Computed values

formula, system, method, remark, mean S–Ru bond distance between adsorbate and surface [Å], mean Bader charge summed over the atoms of a molecule's largest adsorbed fragment [e], dipole moment change per cell with respect to the uninhibited surface (positive end outward = positive) [e Å]
clean Ru(10-10) surface, "full inhibitor layer of butanethiol (bound by BuSH → C4H9S* + ½ H2), 0.92 nm² cell, 6.5 molecules per nm²", r2SCAN+rVV10, its electronic state is in doubt, 2.38, -0.32, 1.08